DFT results

Task: estimate the r2SCAN+rVV10 result for MgHg3O4 [C2].
Answer: theoretical bandgap energy 1.53 eV

Q: What does r²SCAN give for LaFeN2 [I-42d]?
A: The shear modulus is 40 GPa and the E-modulus is 107 GPa.

Task: estimate the r²SCAN result for FeMgSc2 [No. 139].
Answer: net magnetic moment μ 0.34 Bohr magnetons per atom

Task: estimate the HSE result for WO2 [Pbcn].
Answer: calculated density 11.05 g/cm³ and decomposition energy (negative if stable) 64 meV/atom
As measured, WO2 (monoclinic, P21/c) has a density of 10.8 g/cm³ (298 K).